Simulation summary

Q: What does PET-OMat-S (machine-learned potential) give for AsP<sub>2</sub>SeY<sub>4</sub> (#10) (-0.75% biaxial strain in the (001) plane)?
A: The volume per atom is 23.3 A^3/atom.

Task: estimate the DFT (LDA) result for HgPb<sub>3</sub>Se<sub>3</sub>Te (#160).
Answer: conduction-band effective mass 0.18 m_0